DFT results

According to PBE+D3(BJ), cubic AgTe (F-43m) (remark: without LO-TO splitting) has a highest zone-center phonon of 152 cm⁻¹.
According to DFT (PBEsol), rhombohedral BaTiO3 (+1.5% uniaxial deformation along [0001]) has a mean transverse strain of -0.169 %.